* Al$_2$SeSH$_2$ [P1, triclinic]: BEEF-vdW calculated band gap 2.13 eV
* V4Mo2N3 [C2]: WC density of states within about 0.2 eV of the Fermi level 0.799 states/eV per atom
* AlSc$_2$Y$_3$N$_6$ [Cmmm, orthorhombic]: SG4 calculated band gap 0.15 eV
* Ga$_2$MoTa$_3$C$_2$ [P3m1, trigonal]: DFT-LDA volume 13.5 Å³ per atom